Computed values

compound	symmetry	case	functional	remark	result
3C-carborundum	-	P substitutional on Si (P$_{Si}$), charge +1, no free-carrier scattering	PBEsol (partly with r2SCAN force constants) + T-matrix and Boltzmann transport	the same calculation in r2SCAN missed its lab check on dopants that give free carriers; the defect's scattering is probably a little low	lattice thermal conductivity at 300 K for a defect concentration of 1 × 10¹⁷ cm⁻³ 483 W/(m·K); lattice component of the thermal conductivity at 300 K with 1 × 10¹⁸ defects per cm³ 483 W/(m·K); lattice thermal conductivity at 300 K for a defect concentration of 1 × 10¹⁹ cm⁻³ 480 W/(m·K); phonon thermal conductivity at 300 K and a defect density of 1 × 10²⁰ cm⁻³ 458 W/(m·K); 300 K lattice thermal conductivity at a defect density of 1E21 cm-3 353 W/(m·K)
wurtzite GaN	P63mc	vacancy on N's site, charge +3, no free-carrier scattering, 1e20 defects/cm³, averaged over directions	PBEsol (partly with r2SCAN force constants) + T-matrix and Boltzmann transport	the same calculation in r2SCAN missed its lab check on dopants that give free carriers; the defect's scattering is probably a little low; a lower structure may have been missed; this charge state may not be the stable one	κ$_{ph}$ at 300 K for a 20 nm phonon-boundary scattering length 14.3 W/(m·K); κ$_{ph}$ at 300 K for a 100 nm phonon-boundary scattering length 28.8 W/(m·K); κ$_{ph}$ at 300 K for a 1000 nm phonon-boundary scattering length 50.6 W/(m·K)
wurtzite ZnO	P63mc	In on Zn's site, charge +1, no free-carrier scattering, 1e20 defects/cm³, averaged over directions	HSE06 (partly with r2SCAN force constants) + T-matrix and Boltzmann transport	the same calculation in r2SCAN missed its lab check on dopants that give free carriers; the defect's scattering is probably a little low	phonon thermal conductivity at 300 K with defect-induced force-constant changes but no mass difference 49.1 W/(m·K)
zinc-blende GeSi	-	W substitutional on Si (W$_{Si}$), ordered model, neutral, 2 unpaired electrons	HSE06 (partly with r2SCAN force constants) + T-matrix and Boltzmann transport	the same calculation in r2SCAN missed its lab check; leaves out scattering by the defect's spin or reorientation; from a small supercell, whose images affect the defect strongly; the real, disordered material conducts heat much less well	lattice thermal conductivity at 300 K for a defect concentration of 1 × 10¹⁷ cm⁻³ 130 W/(m·K); lattice component of the thermal conductivity at 300 K with 1 × 10¹⁸ defects per cm³ 117 W/(m·K); lattice thermal conductivity at 300 K for a defect concentration of 1 × 10¹⁹ cm⁻³ 81.6 W/(m·K); phonon thermal conductivity at 300 K and a defect density of 1 × 10²⁰ cm⁻³ 37.2 W/(m·K); 300 K lattice thermal conductivity at a defect density of 1E21 cm-3 12.7 W/(m·K)
ZnInGaO$_{4}$ (IGZO)	R3m	Mg substitutional on In (Mg$_{In}$), ordered model, charge +1, no free-carrier scattering, averaged over directions	r2SCAN + T-matrix and Boltzmann transport	this method missed its lab check on dopants that give free carriers; the defect's scattering is probably a little low; the real, disordered material conducts heat much less well	lattice thermal conductivity at 300 K for a defect concentration of 1 × 10¹⁷ cm⁻³ 24.8 W/(m·K); lattice component of the thermal conductivity at 300 K with 1 × 10¹⁸ defects per cm³ 24.6 W/(m·K); lattice thermal conductivity at 300 K for a defect concentration of 1 × 10¹⁹ cm⁻³ 23.7 W/(m·K); phonon thermal conductivity at 300 K and a defect density of 1 × 10²⁰ cm⁻³ 18.5 W/(m·K); 300 K lattice thermal conductivity at a defect density of 1E21 cm-3 9.37 W/(m·K)
α-gallium sesquioxide	R$\bar{3}$c	Mg substitutional on Ga (Mg$_{Ga}$), charge -1, no free-carrier scattering, 1e20 defects/cm³, averaged over directions	HSE06 (partly with r2SCAN force constants) + T-matrix and Boltzmann transport	the same calculation in r2SCAN missed its lab check on dopants that give free carriers; the defect's scattering is probably a little low	phonon thermal conductivity at 300 K with defect-induced force-constant changes but no mass difference 14.5 W/(m·K)
zinc-blende aluminium arsenide	F$\bar{4}$3m	In substitutional on Al (In$_{Al}$), neutral, 1e20 defects/cm³	PBEsol (partly with r2SCAN force constants) + T-matrix and Boltzmann transport	the same calculation in r2SCAN missed its lab check	phonon thermal conductivity at 300 K with the defect's mass mismatch but unchanged force constants 35.8 W/(m·K); phonon thermal conductivity at 300 K with defect-induced force-constant changes but no mass difference 59.8 W/(m·K)
BN (boron nitride)	F$\bar{4}$3m	La substitutional on B (La$_{B}$), neutral, 1e20 defects/cm³	HSE06 (partly with r2SCAN force constants) + T-matrix and Boltzmann transport	the same calculation in r2SCAN missed its lab check; from a small supercell, whose images affect the defect strongly	phonon thermal conductivity at 300 K with the defect's mass mismatch but unchanged force constants 341 W/(m·K); phonon thermal conductivity at 300 K with defect-induced force-constant changes but no mass difference 351 W/(m·K)
C	Fd-3m	interstitial Mn, charge +1, no free-carrier scattering	PBEsol (partly with r2SCAN force constants) + T-matrix and Boltzmann transport	the same calculation in r2SCAN missed its lab check on dopants that give free carriers; from a small supercell, whose images affect the defect strongly; rough, as a distortion around the defect is nearly unstable	lattice thermal conductivity at 300 K for a defect concentration of 1 × 10¹⁷ cm⁻³ 2270 W/(m·K); lattice component of the thermal conductivity at 300 K with 1 × 10¹⁸ defects per cm³ 2000 W/(m·K); lattice thermal conductivity at 300 K for a defect concentration of 1 × 10¹⁹ cm⁻³ 1120 W/(m·K); phonon thermal conductivity at 300 K and a defect density of 1 × 10²⁰ cm⁻³ 329 W/(m·K)
rutile tin(IV) oxide	-	Li substitutional on Sn (Li$_{Sn}$), charge -3, no free-carrier scattering, averaged over directions	r2SCAN + T-matrix and Boltzmann transport	this method missed its lab check on dopants that give free carriers; the defect's scattering is probably a little low	lattice thermal conductivity at 300 K for a defect concentration of 1 × 10¹⁷ cm⁻³ 47.1 W/(m·K); lattice component of the thermal conductivity at 300 K with 1 × 10¹⁸ defects per cm³ 46.8 W/(m·K); lattice thermal conductivity at 300 K for a defect concentration of 1 × 10¹⁹ cm⁻³ 44.0 W/(m·K); phonon thermal conductivity at 300 K and a defect density of 1 × 10²⁰ cm⁻³ 30.3 W/(m·K); 300 K lattice thermal conductivity at a defect density of 1E21 cm-3 12.5 W/(m·K)
wurtzite aluminium nitride	-	Mo interstitial (Mo$_{i}$), neutral, 1e20 defects/cm³, averaged over directions	HSE06 (partly with r2SCAN force constants) + T-matrix and Boltzmann transport	the same calculation in r2SCAN missed its lab check; from a small supercell, whose images affect the defect strongly	LTC at 300 K with the defect modelled as massless and altering only the interatomic force constants 193 W/(m·K)
c-boron monoarsenide	-	Mo substitutional on B (Mo$_{B}$), charge +1, 2 unpaired electrons, no free-carrier scattering, 1e20 defects/cm³	r2SCAN + T-matrix and Boltzmann transport	this method missed its lab check on dopants that give free carriers; leaves out scattering by the defect's spin or reorientation	phonon thermal conductivity at 300 K with the defect's mass mismatch but unchanged force constants 171 W/(m·K); phonon thermal conductivity at 300 K with defect-induced force-constant changes but no mass difference 130 W/(m·K)
zinc-blende InP	F-43m	Pt on In's site, charge -1, no free-carrier scattering, 1e20 defects/cm³	r2SCAN + T-matrix and Boltzmann transport	this method missed its lab check on dopants that give free carriers; the defect's scattering is probably a little low; rough, as its electronic state depends on the k-points	κ$_{ph}$ at 300 K for a 20 nm phonon-boundary scattering length 3.41 W/(m·K); κ$_{ph}$ at 300 K for a 100 nm phonon-boundary scattering length 6.65 W/(m·K); κ$_{ph}$ at 300 K for a 1000 nm phonon-boundary scattering length 11.4 W/(m·K)
zinc-blende GaAs	F-43m	Si on Ga's site, charge +1, no free-carrier scattering	PBEsol (partly with r2SCAN force constants) + T-matrix and Boltzmann transport	the same calculation in r2SCAN missed its lab check on dopants that give free carriers; the defect's scattering is probably a little low	lattice thermal conductivity at 300 K for a defect concentration of 1 × 10¹⁷ cm⁻³ 35.9 W/(m·K); lattice component of the thermal conductivity at 300 K with 1 × 10¹⁸ defects per cm³ 35.9 W/(m·K); lattice thermal conductivity at 300 K for a defect concentration of 1 × 10¹⁹ cm⁻³ 35.2 W/(m·K); phonon thermal conductivity at 300 K and a defect density of 1 × 10²⁰ cm⁻³ 30.5 W/(m·K); 300 K lattice thermal conductivity at a defect density of 1E21 cm-3 18.6 W/(m·K)
beta-trisilicon tetranitride	P6$_{3}$/m	H interstitial (H$_{i}$), charge +1, no free-carrier scattering, 1e20 defects/cm³	PBEsol (partly with r2SCAN force constants) + T-matrix and Boltzmann transport	the same calculation in r2SCAN missed its lab check on dopants that give free carriers; the defect's scattering is probably a little low; this method makes the pure crystal's conductivity far too high	κ$_{L}$ (⊥ c, 300 K) 101 W/(m·K); κ$_{L}$ ∥ c at 300 K 219 W/(m·K)
MgO	Fm-3m	Rh on Mg's site, charge +1, no free-carrier scattering	PBEsol (partly with r2SCAN force constants) + T-matrix and Boltzmann transport	the same calculation in r2SCAN missed its lab check on dopants that give free carriers; the defect's scattering is probably a little low	lattice thermal conductivity at 300 K for a defect concentration of 1 × 10¹⁷ cm⁻³ 54.2 W/(m·K); lattice component of the thermal conductivity at 300 K with 1 × 10¹⁸ defects per cm³ 54.0 W/(m·K); lattice thermal conductivity at 300 K for a defect concentration of 1 × 10¹⁹ cm⁻³ 52.2 W/(m·K); phonon thermal conductivity at 300 K and a defect density of 1 × 10²⁰ cm⁻³ 41.8 W/(m·K); 300 K lattice thermal conductivity at a defect density of 1E21 cm-3 20.2 W/(m·K)
zinc-blende aluminum monophosphide	-	Sb substitutional on Al (Sb$_{Al}$), charge +2, no free-carrier scattering, 1e20 defects/cm³	PBEsol (partly with r2SCAN force constants) + T-matrix and Boltzmann transport	the same calculation in r2SCAN missed its lab check on dopants that give free carriers	phonon thermal conductivity at 300 K with the defect's mass mismatch but unchanged force constants 39.1 W/(m·K)
zinc-blende indium monoarsenide	-	P substitutional on As (P$_{As}$), neutral	PBEsol (partly with r2SCAN force constants) + T-matrix and Boltzmann transport	the same calculation in r2SCAN missed its lab check; the host's gap nearly or wholly closes in this functional	lattice thermal conductivity at 300 K for a defect concentration of 1 × 10¹⁷ cm⁻³ 20.8 W/(m·K); lattice component of the thermal conductivity at 300 K with 1 × 10¹⁸ defects per cm³ 20.8 W/(m·K); lattice thermal conductivity at 300 K for a defect concentration of 1 × 10¹⁹ cm⁻³ 20.5 W/(m·K); phonon thermal conductivity at 300 K and a defect density of 1 × 10²⁰ cm⁻³ 18.8 W/(m·K); 300 K lattice thermal conductivity at a defect density of 1E21 cm-3 12.8 W/(m·K)
bixbyite In2O3	Ia-3	Ag on In's site, C2-symmetric In site, neutral, 1e20 defects/cm³	r2SCAN + T-matrix and Boltzmann transport	this method missed its lab check; the change in the bonds probably reaches beyond the atoms calculated	κ$_{ph}$ at 300 K for a 20 nm phonon-boundary scattering length 3.64 W/(m·K); κ$_{ph}$ at 300 K for a 100 nm phonon-boundary scattering length 6.07 W/(m·K); κ$_{ph}$ at 300 K for a 1000 nm phonon-boundary scattering length 10.2 W/(m·K)
zinc-blende boron monophosphide	-	N interstitial (N$_{i}$), charge +1, no free-carrier scattering	HSE06 (partly with r2SCAN force constants) + T-matrix and Boltzmann transport	the same calculation in r2SCAN missed its lab check on dopants that give free carriers; from a small supercell, whose images affect the defect strongly	lattice thermal conductivity at 300 K for a defect concentration of 1 × 10¹⁷ cm⁻³ 533 W/(m·K); lattice component of the thermal conductivity at 300 K with 1 × 10¹⁸ defects per cm³ 511 W/(m·K); lattice thermal conductivity at 300 K for a defect concentration of 1 × 10¹⁹ cm⁻³ 397 W/(m·K); phonon thermal conductivity at 300 K and a defect density of 1 × 10²⁰ cm⁻³ 200 W/(m·K); 300 K lattice thermal conductivity at a defect density of 1E21 cm-3 73.5 W/(m·K)
cubic gallium(III) antimonide	-	B substitutional on Ga (B$_{Ga}$), neutral, 1e20 defects/cm³	HSE06 (partly with r2SCAN force constants) + T-matrix and Boltzmann transport	the same calculation in r2SCAN missed its lab check	phonon thermal conductivity at 300 K with the defect's mass mismatch but unchanged force constants 35.1 W/(m·K); phonon thermal conductivity at 300 K with defect-induced force-constant changes but no mass difference 31.2 W/(m·K)
α-Al2O3	R-3c	Ag on Al's site, charge -2, Ag relaxed off the site, no free-carrier scattering, 1e20 defects/cm³, averaged over directions	r2SCAN + T-matrix and Boltzmann transport	this method missed its lab check on dopants that give free carriers; may not be converged in the phonon mesh	phonon thermal conductivity at 300 K with the defect's mass mismatch but unchanged force constants 30.9 W/(m·K)
zinc-blende GaP	F-43m	Co on Ga's site, charge -1, 3 unpaired electrons, no free-carrier scattering, 1e20 defects/cm³	PBEsol (partly with r2SCAN force constants) + T-matrix and Boltzmann transport	the same calculation in r2SCAN missed its lab check on dopants that give free carriers; the defect's scattering is probably a little low; leaves out scattering by the defect's spin or reorientation; the change in the bonds probably reaches beyond the atoms calculated	phonon thermal conductivity at 300 K with defect-induced force-constant changes but no mass difference 80.6 W/(m·K)
diamond-cubic germanium	Fd$\bar{3}$m	Ca on a lattice site (Ca$_{Ge}$), charge -2, Ca relaxed off the site, like an interstitial beside a vacancy, no free-carrier scattering, 1e20 defects/cm³	PBEsol (partly with r2SCAN force constants) + T-matrix and Boltzmann transport	the same calculation in r2SCAN missed its lab check on dopants that give free carriers; from a small supercell, whose images affect the defect strongly; the host's gap nearly or wholly closes in this functional; rough, as an atom is too loosely held to be harmonic; sensitive to a small gap between the defect's levels	phonon thermal conductivity at 300 K with the defect's mass mismatch but unchanged force constants 47.4 W/(m·K); phonon thermal conductivity at 300 K with defect-induced force-constant changes but no mass difference 18.4 W/(m·K)